DFT results

| Compound | System | Theory | Remark | ¹¹B nuclear quadrupole coupling eQV_zz/h [MHz] | net spin within the atom's Voronoi cell [electrons] |
|---|---|---|---|---|---|
| h-boron nitride | pair made of a N-on-B antisite and a B-on-N antisite, at the measured lattice, charge -1, spin 1/2, about C1 symmetry, nucleus: B with 2 N at 1.38 to 1.47 Å and 1 B at 1.60 Å, 1.6 Å from the atom with the most spin | r2SCAN on HSE06 geometries | this charge is never the stable one | 2.68 | 0.249 |